formula, case, method, remark, result
pristine W(110), "reaction C8H20NSi* → CH2* + C7H18NSi* at a full inhibitor layer of (tert-butyl)(dimethylamino)dimethylsilane (bound by SiMe2(tBu)(NMe2) → SiC8H20N* + ½ H2; 2.0 per nm²), simulation cell cross-section 1.48 nm²", transition-state theory on r²SCAN+rVV10, "this method missed its lab check on layers' densities and losses; faster ways of decomposing weren't searched; the product can fall back, so it assumes a further step that takes 1 s; the products may lie far above their lowest places; with estimated vibrations", "log10 of the net rate per site in s⁻¹, ignoring competing reactions (150 °C) 3.5; log10 of the net rate per site in s⁻¹, ignoring competing reactions (250 °C) 2.8; log10 of the net rate per site in s⁻¹, ignoring competing reactions (350 °C) 2.3; log10 of the net rate per site in s⁻¹, ignoring competing reactions (450 °C) 1.9"
bare (100) face of TiN, "reaction MoCl5 → MoCl4* + Cl* at a full inhibitor layer of benzoic acid (bound by PhCOOH → C7H5O2* + ½ H2; 5.6 per nm²), cell footprint 1.78 nm², gas pressure set to 10 Pa", transition-state theory on r²SCAN+rVV10, "not checked against measurements; a surface atom is drawn up, over an unknown barrier; each molecule is taken to wait as the bound ion; from a constrained structure, not a true saddle; the adsorbed precursor is ionized, so this holds only at about one per cell; with estimated vibrations", Arrhenius activation energy of the reaction from the adsorbed state (400 °C) 5.83 eV; log10 of the prefactor of the reaction from the adsorbed state in s⁻¹ (400 °C) 10.8; log10 of the rate constant of the reaction from the adsorbed state in s⁻¹ (400 °C) -32.9